Computed values

Task: estimate the rev-vdW-DF2 result for Al(C2H5)2(EtCp) adsorbed on Al/Ir-terminated IrAl(110) (remark: this method missed its lab check on binding energies).
Answer: harmonic free energy of adsorption at 10 Pa (200 °C) -1.64 eV, harmonic free energy of adsorption at 10 Pa (300 °C) -1.28 eV and harmonic free energy of adsorption at 10 Pa (400 °C) -0.93 eV